Computed values

According to r2SCAN meta-GGA, tetragonal YRhInAl4 (P4/mmm) has an average atomic basin volume of yttrium from Bader analysis of 15.5 Å^3, an average atomic basin volume of rhodium from Bader analysis of 37.1 Å^3, an average atomic basin volume of indium from Bader analysis of 26.7 Å^3 and an average atomic basin volume of aluminum from Bader analysis of 13.1 Å^3.
At the r2SCAN+rVV10 level, orthorhombic Ca3SnTe4 (Cmmm) shows an electron mass parallel to the c-axis of 0.33 m_0, an electron effective mass along the a axis of 0.36 m_0 and a conduction-band effective mass along b of 0.63 m_0.
At the r2SCAN+U level, triclinic MgFeV(P2O7)2 (P1) (remark: Some of its fitted couplings may be false, so none of these values can be relied on) shows an antiferromagnetic transition temperature of 8.7 K, a mean-field ordering temperature of 14 K, a θCW of -11 K, a magnon bandwidth of 3.3 meV, a spin-wave velocity along the fastest direction of 1.1 km s⁻¹ and a minimum spin-wave velocity of 0.25 km s⁻¹.
At the r2SCAN meta-GGA level, orthorhombic lithium trisilicate (Pbcm) shows a mean net atomic charge of Li from Bader analysis of 0.90 e, a mean net atomic charge of Si from Bader analysis of 3.35 e and a mean net atomic charge of O from Bader analysis of -1.69 e.
According to r2SCAN + spin-orbit coupling, triclinic Br3Cl (P-1) has an energy separation of the spin-split valence bands of 0.00 meV, a VB spin-splitting coefficient α of 0.00 eV Å, a spin-orbit-induced spin splitting in the conduction band of 0.00 meV and a linear spin-splitting coefficient of the conduction band of 0.00 eV Å.
At the r2SCAN meta-GGA level, monoclinic UNp5S6 (C2/m) shows a magnitude of ms(U) with SOC of 2.13 μB and a magnitude of ms(Np) with SOC of 3.47 μB.
According to r2SCAN meta-GGA, CmAtO5 (C2/c) (remark: One compound that might be among its lowest competing phases, CmAt3O9 (structure by analogy, space group P2_1/c, with 52 atoms in its primitive cell), went uncalculated, so the energy above the hull may be too low) has an energy above the hull (EAH) of 140 meV/atom.
At the r2SCAN meta-GGA level, tetragonal La2MgAg3Al4 (P-4m2) shows a resistivity × MFP, worst axis of 22.0 ×10⁻¹⁶ Ω m².
At the r2SCAN meta-GGA level, Sc2CoSn2 (Ibam) shows a g(EF) of 0.48 per eV per atom.
According to r2SCAN meta-GGA, Cu3Au2Al2 (C2/m) has a bulk modulus of 145 GPa.
According to r2SCAN meta-GGA, hexagonal Y3Rh2IrSn3 (P-62m) has a mass density of 8.93 g/cm³.
According to r2SCAN+rVV10, monoclinic C16H14O2 (P2_1) has an average atomic basin volume of carbon from Bader analysis of 10.6 Å^3, an average atomic basin volume of hydrogen from Bader analysis of 6.3 Å^3 and an average atomic basin volume of oxygen from Bader analysis of 16.3 Å^3.